First-principles data

Task: estimate the DFT (PBE) result for a sheet of VPt2Te6.
Answer: calculated bandgap energy 0.00 eV

Task: estimate the vdW-DF-C09 result for Pd8In3Bi in No. 187 (at the lattice parameters of Ni8In3Bi).
Answer: calculated bandgap energy 0.00 eV